r²SCAN gives a Si dangling bond (backed by two N and one O) near the interface of SiO2 on Si3N4 (0.7 Å into the amorphous Si3N4 from interface 2, total charge +1, reaction: Si-H → bare Si + H on a nearby anion) (remark: one path at one site in one model; the reactants have a lower arrangement; not checked against measurements) an energy of the initial state relative to the neutral passivated site alone and a hole at the valence edge of amorphous Si3N4 of 0.44 eV.